Relaxed structures from a DFT study of Au on Al's site at the Sb core of the 30° Shockley partial in AlSb (F-43m)

They can include metastable forms and reference structures, such as a clean host or a free molecule. Learned potentials proposed many of the starting structures, and made any amorphous part.

The defect in the dipole's cell (Al287AuSb288, charge -2), relaxed in r2SCAN:
576
Lattice="23.3494 -21.4254 1.0394 22.1577 21.4254 -0.9375 0 0 17.4789" pbc="T T T"
Sb 13.61 10.251 -0.406
Al 16.151 11.131 -0.268
Al 31.293 11.146 -0.324
Sb 18.72 6.673 -0.221
Sb 26.306 6.668 -0.179
Al 21.245 7.555 -0.18
Al 28.82 7.556 -0.236
Sb 21.225 10.232 -0.192
Sb 28.789 10.226 -0.238
Al 23.749 11.12 -0.184
Sb 16.183 13.815 -0.236
Al 18.722 14.699 -0.156
Al 26.272 14.689 -0.173
Al 26.376 3.995 -0.12
Sb 23.754 13.796 -0.143
Sb 18.792 17.376 -0.061
Sb 26.302 17.363 -0.086
Al 23.992 0.431 0.036
Al 21.332 18.283 -0.033
Sb 14.09 -0.512 0.109
Al 16.513 0.425 0.061
Al 14.162 -3.138 0.33
Al 29.267 -3.115 0.251
Sb 31.911 -7.555 0.418
Sb 34.464 -3.905 0.414
Al 11.686 -6.842 0.509
Al 34.444 -6.61 0.52
Sb 11.723 -4.223 0.523
Sb 9.138 -7.629 0.648
Al 6.651 -3.147 0.779
Al 37.026 -3.063 0.91
Sb 6.665 -0.461 0.971
Al 4.233 0.483 1.068
Sb 44.899 -0.462 1.171
Al 42.402 0.446 1.234
Sb 4.61 3.141 1.322
Sb 37.194 -0.403 1.368
Al 7.191 4 1.381
Sb 7.242 6.687 1.494
Al 37.578 4.082 1.617
Sb 37.62 6.743 1.657
Al 9.795 7.555 1.688
Sb 12.43 3.045 1.78
Sb 35.07 3.261 1.81
Al 32.585 7.623 1.807
Sb 32.568 10.28 1.835
Al 12.343 11.173 1.754
Al 14.948 3.981 1.921
Sb 14.901 6.669 1.851
Sb 30.092 6.68 1.94
Al 17.434 7.557 1.949
Sb 17.425 10.24 1.93
Sb 10.421 -0.672 2.01
Al 30.154 4.005 2.004
Sb 22.521 6.668 2.013
Al 25.04 7.555 2.006
Sb 25.011 10.228 1.997
Al 19.957 11.125 1.99
Al 27.529 11.116 1.955
Sb 19.976 13.804 2.032
Sb 27.523 13.785 1.992
Sb 32.741 -0.449 2.118
Sb 20.064 3.108 2.053
Sb 27.649 3.108 2.067
Al 22.582 3.993 2.074
Al 22.504 14.696 2.052
Sb 22.56 17.373 2.147
Al 25.085 18.281 2.124
Sb 25.302 -0.459 2.215
Al 12.836 0.408 2.216
Al 20.238 0.438 2.249
Al 27.809 0.436 2.178
Sb 17.744 -0.452 2.288
Sb 20.401 -18.299 2.396
Al 22.923 -17.393 2.359
Sb 22.995 -14.716 2.441
Al 25.526 -13.827 2.45
Al 22.989 -6.688 2.447
Sb 22.927 -4.015 2.372
Al 17.872 -3.121 2.408
Al 25.446 -3.129 2.378
Al 17.974 -13.804 2.506
Sb 17.978 -11.136 2.532
Sb 25.549 -11.148 2.481
Al 28.083 -10.262 2.527
Al 20.494 -10.247 2.483
Sb 20.47 -7.576 2.463
Sb 28.073 -7.583 2.497
Sb 15.385 -4.057 2.513
Sb 30.563 -4.007 2.477
Al 33.09 -3.073 2.53
Al 15.429 -6.715 2.562
Al 30.605 -6.685 2.578
Al 10.411 -3.267 2.633
Al 35.055 0.722 2.618
Sb 33.163 -11.17 2.687
Al 12.936 -10.282 2.68
Sb 12.923 -7.625 2.716
Sb 35.715 -7.552 2.738
Al 7.877 -6.75 2.847
Sb 7.894 -4.091 2.913
Al 38.265 -6.699 2.978
Al 8.172 0.44 3.019
Sb 38.325 -4.019 3.07
Al 40.888 -3.143 3.171
Sb 3.062 -0.462 3.258
Al 0.578 0.457 3.313
Sb 41.151 -0.472 3.401
Al 38.654 0.402 3.505
Sb 8.501 3.077 3.56
Sb 38.801 3.103 3.752
Al 11.092 3.893 3.903
Sb 11.072 6.607 3.901
Al 36.367 7.613 3.864
Al 33.866 4.182 4.006
Sb 33.828 6.819 3.998
Al 13.606 7.543 4.013
Sb 13.609 10.245 3.964
Al 31.31 11.144 4.041
Al 28.83 7.57 4.129
Sb 28.797 10.24 4.129
Al 16.147 11.132 4.104
Sb 16.172 13.819 4.138
Sb 16.244 3.1 4.157
Sb 31.424 3.109 4.176
Al 18.776 3.987 4.222
Al 26.379 3.998 4.245
Sb 18.716 6.668 4.151
Sb 26.316 6.672 4.187
Al 21.245 7.554 4.19
Sb 21.227 10.232 4.176
Al 23.753 11.124 4.185
Sb 23.767 13.802 4.224
Al 18.712 14.697 4.219
Al 26.29 14.698 4.194
Al 31.519 0.414 4.327
Sb 23.87 3.107 4.268
Sb 18.771 17.375 4.321
Sb 26.346 17.377 4.277
Al 21.308 18.28 4.344
Sb 21.549 -0.457 4.418
Sb 29.02 -0.457 4.408
Al 16.396 0.431 4.431
Al 24.044 0.437 4.396
Sb 24.164 -18.29 4.54
Sb 13.867 -0.479 4.547
Al 19.146 -17.401 4.597
Al 26.706 -17.389 4.552
Sb 26.783 -14.71 4.641
Al 21.734 -13.824 4.634
Sb 24.259 -7.582 4.64
Sb 19.154 -4.022 4.585
Sb 26.73 -4.023 4.585
Al 21.661 -3.127 4.552
Al 29.253 -3.119 4.627
Sb 19.215 -14.723 4.672
Al 29.327 -13.829 4.705
Sb 21.752 -11.147 4.665
Sb 29.36 -11.142 4.727
Al 16.725 -10.263 4.735
Al 24.277 -10.257 4.661
Sb 16.705 -7.601 4.727
Al 19.211 -6.692 4.654
Al 26.787 -6.697 4.668
Al 14.103 -3.142 4.675
Sb 14.215 -11.16 4.832
Al 31.9 -10.247 4.845
Sb 31.914 -7.55 4.788
Sb 34.482 -3.903 4.779
Al 11.633 -6.692 4.887
Al 34.45 -6.609 4.887
Sb 11.594 -4.004 4.906
Sb 9.134 -7.617 5.018
Al 6.718 -3.154 5.142
Al 35.115 0.72 5.234
Al 37.066 -3.097 5.259
Sb 6.969 -0.471 5.261
Al 4.446 0.452 5.388
Sb 44.812 -0.463 5.573
Al 42.318 0.449 5.645
Sb 37.429 -0.47 5.717
Sb 4.642 3.127 5.68
Al 7.207 3.996 5.742
Sb 7.251 6.683 5.85
Al 37.604 4.084 5.957
Sb 37.629 6.744 6.028
Sb 35.114 3.237 6.135
Al 9.803 7.54 6.052
Al 12.343 11.172 6.123
Sb 12.394 3.041 6.198
Sb 14.893 6.656 6.231
Al 32.579 7.633 6.21
Sb 32.567 10.289 6.219
Al 14.941 3.965 6.316
Al 30.144 4.011 6.341
Sb 30.087 6.686 6.309
Al 17.431 7.549 6.322
Sb 17.423 10.233 6.297
Al 27.53 11.113 6.326
Sb 20.077 3.111 6.426
Sb 27.642 3.11 6.437
Al 22.595 3.994 6.444
Sb 22.525 6.669 6.381
Al 25.044 7.555 6.372
Sb 25.011 10.228 6.365
Al 19.957 11.12 6.358
Sb 19.981 13.799 6.397
Sb 27.52 13.783 6.368
Al 22.51 14.696 6.417
Sb 32.959 -0.388 6.471
Sb 22.571 17.373 6.504
Al 25.098 18.287 6.478
Sb 17.763 -0.458 6.582
Sb 25.28 -0.463 6.609
Al 20.259 0.44 6.57
Al 27.774 0.437 6.581
Al 22.909 -17.39 6.734
Sb 20.383 -18.297 6.772
Sb 22.987 -14.714 6.814
Al 25.517 -13.817 6.823
Sb 20.473 -7.579 6.842
Al 22.991 -6.692 6.822
Sb 15.383 -4.044 6.842
Sb 22.929 -4.02 6.751
Sb 30.587 -3.982 6.841
Al 17.88 -3.129 6.757
Al 25.446 -3.132 6.753
Al 12.674 0.416 6.785
Al 17.982 -13.809 6.875
Sb 17.985 -11.144 6.91
Sb 25.548 -11.139 6.851
Al 28.083 -10.252 6.9
Al 20.498 -10.25 6.857
Sb 28.081 -7.571 6.867
Al 15.432 -6.712 6.907
Al 30.615 -6.664 6.944
Al 33.12 -3.038 6.887
Sb 33.166 -11.182 7.049
Al 12.939 -10.287 7.017
Sb 12.928 -7.631 7.016
Sb 35.71 -7.553 7.109
Al 7.874 -6.76 7.228
Al 10.386 -3.275 7.209
Sb 7.87 -4.102 7.321
Al 38.257 -6.697 7.359
Sb 38.304 -4.014 7.468
Sb 3.126 -0.453 7.544
Al 40.865 -3.134 7.555
Al 0.629 0.457 7.624
Al 8.01 0.48 7.573
Sb 10.381 -0.659 7.825
Sb 41.052 -0.457 7.826
Al 38.549 0.477 7.966
Sb 8.469 3.113 7.955
Sb 38.784 3.15 8.138
Al 36.363 7.621 8.232
Al 11.075 3.914 8.324
Al 33.865 4.06 8.349
Sb 11.064 6.623 8.278
Sb 13.61 10.248 8.332
Sb 33.853 6.731 8.357
Al 13.604 7.548 8.392
Al 31.296 11.147 8.415
Sb 16.271 3.108 8.535
Sb 31.389 3.137 8.534
Sb 18.726 6.679 8.522
Al 28.823 7.558 8.503
Sb 21.228 10.236 8.547
Sb 28.791 10.23 8.501
Al 16.152 11.128 8.473
Sb 16.182 13.812 8.503
Al 31.606 0.475 8.616
Sb 23.868 3.105 8.644
Al 18.792 4.003 8.593
Al 26.379 3.998 8.619
Sb 26.308 6.67 8.56
Al 21.253 7.56 8.56
Al 23.753 11.123 8.555
Sb 23.758 13.799 8.596
Al 18.722 14.697 8.583
Al 26.278 14.693 8.566
Sb 29.099 -0.447 8.746
Sb 18.792 17.375 8.677
Sb 26.307 17.367 8.651
Al 21.332 18.282 8.706
Sb 14.12 -0.489 8.847
Sb 21.499 -0.454 8.789
Al 16.575 0.447 8.778
Al 24.004 0.432 8.773
Sb 24.176 -18.29 8.899
Al 26.717 -17.392 8.91
Al 21.645 -3.125 8.92
Al 19.146 -17.395 8.979
Sb 26.787 -14.713 9
Al 21.734 -13.822 9.009
Sb 21.756 -11.145 9.039
Al 24.28 -10.254 9.036
Sb 24.267 -7.579 9.013
Al 19.198 -6.689 9.023
Al 26.794 -6.691 9.038
Sb 19.136 -4.017 8.956
Sb 26.742 -4.015 8.955
Al 14.154 -3.167 9.044
Al 29.268 -3.114 8.992
Sb 19.215 -14.718 9.05
Al 29.332 -13.838 9.071
Sb 29.361 -11.149 9.092
Al 16.713 -10.26 9.099
Sb 16.688 -7.594 9.09
Sb 14.192 -11.137 9.205
Al 31.898 -10.247 9.205
Sb 31.909 -7.551 9.153
Sb 34.463 -3.904 9.153
Al 11.693 -6.855 9.252
Al 34.443 -6.609 9.258
Sb 11.717 -4.228 9.269
Sb 9.141 -7.626 9.39
Al 6.656 -3.145 9.525
Al 37.025 -3.063 9.649
Sb 6.713 -0.454 9.697
Al 4.263 0.483 9.796
Sb 44.898 -0.463 9.912
Al 42.401 0.446 9.975
Sb 37.192 -0.403 10.108
Sb 4.615 3.143 10.06
Al 7.192 4.005 10.144
Sb 7.242 6.692 10.23
Al 37.577 4.083 10.358
Sb 37.62 6.743 10.399
Al 9.792 7.568 10.424
Al 32.585 7.625 10.547
Al 12.344 11.177 10.492
Sb 12.434 3.063 10.561
Sb 35.07 3.261 10.55
Sb 14.907 6.677 10.6
Sb 32.569 10.283 10.575
Al 14.959 3.991 10.691
Al 30.155 4.006 10.744
Sb 30.093 6.681 10.679
Al 17.44 7.562 10.695
Al 25.043 7.557 10.746
Sb 17.428 10.244 10.671
Sb 25.014 10.231 10.736
Al 19.96 11.128 10.73
Al 27.532 11.119 10.695
Sb 27.527 13.79 10.733
Sb 10.468 -0.657 10.753
Sb 20.071 3.112 10.803
Sb 27.649 3.109 10.808
Al 22.589 3.996 10.816
Sb 22.524 6.671 10.753
Sb 19.979 13.806 10.771
Al 22.507 14.698 10.792
Sb 32.74 -0.449 10.859
Al 27.809 0.437 10.92
Sb 22.563 17.375 10.885
Al 25.09 18.283 10.864
Sb 25.3 -0.458 10.959
Sb 17.747 -0.449 11.018
Al 12.882 0.43 11.002
Al 20.241 0.441 10.97
Sb 20.402 -18.299 11.137
Al 22.923 -17.392 11.1
Sb 22.927 -4.015 11.115
Al 17.872 -3.121 11.138
Al 25.447 -3.129 11.119
Sb 22.995 -14.716 11.182
Al 17.974 -13.804 11.248
Al 25.525 -13.827 11.193
Sb 25.549 -11.148 11.222
Al 20.494 -10.246 11.225
Sb 20.47 -7.575 11.207
Sb 28.073 -7.582 11.238
Al 22.989 -6.687 11.188
Sb 15.382 -4.048 11.238
Sb 30.564 -4.007 11.218
Sb 17.979 -11.136 11.276
Al 28.083 -10.262 11.269
Al 15.428 -6.709 11.283
Al 30.605 -6.685 11.317
Al 33.09 -3.073 11.27
Sb 33.162 -11.161 11.413
Al 12.936 -10.275 11.422
Al 10.419 -3.267 11.394
Al 35.054 0.722 11.359
Sb 12.922 -7.616 11.465
Sb 35.716 -7.549 11.474
Al 7.882 -6.746 11.591
Al 38.266 -6.698 11.716
Sb 7.898 -4.086 11.657
Sb 38.325 -4.018 11.809
Al 8.192 0.461 11.768
Al 40.888 -3.142 11.91
Sb 3.083 -0.46 11.987
Al 0.593 0.456 12.045
Sb 41.149 -0.472 12.14
Al 38.653 0.402 12.244
Sb 8.523 3.095 12.303
Sb 38.802 3.103 12.492
Sb 11.069 6.649 12.624
Al 36.366 7.618 12.604
Al 11.114 3.946 12.703
Al 33.866 4.183 12.746
Sb 33.828 6.821 12.738
Sb 13.613 10.258 12.701
Al 13.608 7.56 12.762
Al 16.151 11.14 12.844
Al 31.311 11.151 12.781
Sb 16.243 3.105 12.915
Sb 31.423 3.11 12.916
Sb 18.721 6.674 12.895
Sb 26.316 6.673 12.928
Al 21.246 7.558 12.931
Al 28.83 7.571 12.869
Sb 21.23 10.236 12.916
Sb 28.799 10.243 12.869
Al 23.754 11.126 12.925
Sb 16.175 13.825 12.877
Al 26.291 14.7 12.935
Sb 23.868 3.107 13.011
Al 18.766 3.993 12.967
Al 26.378 3.998 12.986
Sb 23.768 13.804 12.964
Al 18.715 14.701 12.959
Sb 26.348 17.378 13.017
Sb 29.018 -0.458 13.15
Al 24.03 0.436 13.134
Al 31.518 0.414 13.068
Sb 18.774 17.378 13.06
Al 21.312 18.281 13.083
Sb 21.529 -0.453 13.156
Al 16.375 0.424 13.154
Sb 24.168 -18.29 13.278
Al 19.146 -17.399 13.338
Al 26.71 -17.391 13.295
Sb 19.142 -4.014 13.327
Sb 26.729 -4.023 13.327
Al 21.65 -3.123 13.29
Sb 13.884 -0.443 13.301
Sb 19.215 -14.72 13.415
Sb 26.787 -14.712 13.38
Al 21.734 -13.823 13.375
Sb 21.751 -11.145 13.407
Al 24.277 -10.256 13.403
Sb 24.258 -7.58 13.382
Al 19.204 -6.683 13.392
Al 26.787 -6.697 13.409
Al 14.106 -3.079 13.39
Al 29.253 -3.12 13.368
Al 29.332 -13.831 13.45
Sb 29.362 -11.143 13.466
Al 16.721 -10.248 13.472
Sb 16.695 -7.584 13.462
Sb 31.916 -7.552 13.526
Sb 34.483 -3.902 13.518
Sb 14.214 -11.155 13.573
Al 31.903 -10.248 13.582
Al 11.631 -6.652 13.632
Al 34.451 -6.609 13.626
Sb 11.598 -3.962 13.675
Sb 9.139 -7.61 13.76
Al 6.721 -3.153 13.892
Al 37.067 -3.096 13.998
Sb 6.985 -0.472 14.003
Al 35.114 0.721 13.974
Al 4.463 0.45 14.124
Sb 44.82 -0.462 14.305
Al 42.324 0.449 14.381
Sb 4.647 3.126 14.419
Sb 37.429 -0.47 14.456
Al 7.215 3.986 14.493
Sb 7.258 6.678 14.59
Al 37.605 4.085 14.696
Sb 37.629 6.746 14.767
Al 9.808 7.549 14.794
Sb 12.379 3.033 14.895
Sb 35.114 3.238 14.874
Al 32.578 7.636 14.949
Al 12.344 11.176 14.863
Al 14.868 3.978 15.04
Sb 14.906 6.673 14.967
Sb 30.086 6.686 15.048
Sb 17.431 10.247 15.037
Sb 32.566 10.292 14.959
Al 30.143 4.011 15.081
Sb 22.521 6.667 15.121
Al 17.431 7.566 15.062
Al 25.04 7.551 15.112
Sb 25.007 10.223 15.105
Al 19.962 11.128 15.098
Al 27.524 11.106 15.066
Sb 19.985 13.806 15.136
Sb 27.51 13.772 15.109
Sb 32.959 -0.389 15.211
Sb 20.068 3.109 15.167
Sb 27.64 3.109 15.177
Al 22.585 3.992 15.185
Al 22.512 14.7 15.156
Sb 22.573 17.376 15.244
Al 25.1 18.288 15.219
Sb 25.269 -0.462 15.348
Sb 17.734 -0.447 15.331
Al 20.23 0.436 15.315
Al 27.766 0.436 15.32
Sb 20.385 -18.297 15.511
Al 22.911 -17.391 15.473
Sb 22.92 -4.016 15.49
Al 17.855 -3.113 15.496
Al 25.439 -3.131 15.492
Au 12.62 0.415 15.512
Sb 22.99 -14.714 15.552
Al 17.98 -13.801 15.614
Al 25.52 -13.818 15.563
Sb 17.979 -11.133 15.649
Sb 25.55 -11.14 15.59
Al 28.086 -10.254 15.64
Al 20.495 -10.244 15.597
Sb 20.466 -7.573 15.581
Sb 28.083 -7.572 15.607
Al 15.424 -6.682 15.643
Al 22.985 -6.688 15.561
Sb 15.359 -4.02 15.576
Sb 30.589 -3.985 15.581
Al 33.121 -3.039 15.627
Al 30.617 -6.669 15.685
Sb 33.167 -11.175 15.79
Al 12.935 -10.275 15.755
Sb 12.924 -7.618 15.753
Sb 35.712 -7.549 15.849
Al 7.862 -6.767 15.967
Al 10.357 -3.217 15.982
Al 38.259 -6.694 16.099
Sb 7.865 -4.12 16.064
Sb 38.306 -4.012 16.207
Al 40.867 -3.133 16.294
Sb 3.127 -0.452 16.277
Al 8.012 0.438 16.347
Al 0.632 0.456 16.359
Sb 10.385 -0.628 16.569
Sb 41.057 -0.456 16.563
Al 38.552 0.476 16.704
Sb 8.471 3.089 16.694
Sb 38.785 3.15 16.876
Al 11.085 3.912 16.989
Sb 11.057 6.627 17.023
Al 36.362 7.623 16.969
Al 33.865 4.061 17.088
Sb 33.852 6.732 17.095
Al 13.596 7.551 17.119
Sb 16.241 3.093 17.247
Sb 31.389 3.137 17.273
Al 18.757 3.991 17.326
Al 31.604 0.474 17.354
Sb 23.864 3.104 17.382
Sb 21.484 -0.452 17.533
Sb 29.097 -0.448 17.482
Sb 24.177 -18.291 17.638
Al 26.719 -17.394 17.647
Al 19.146 -17.394 17.716
Sb 26.791 -14.714 17.739
Al 21.734 -13.821 17.746
Sb 24.265 -7.578 17.749
Sb 19.124 -4.011 17.692
Sb 26.74 -4.015 17.692
Al 21.634 -3.123 17.66
Sb 19.215 -14.716 17.786
Al 29.338 -13.842 17.808
Sb 29.363 -11.152 17.833
Sb 21.756 -11.144 17.775
Al 24.28 -10.254 17.773
Al 16.708 -10.247 17.84
Sb 16.677 -7.579 17.829
Al 19.19 -6.681 17.763
Al 26.793 -6.691 17.776
Sb 14.191 -11.134 17.939
Al 31.902 -10.253 17.95
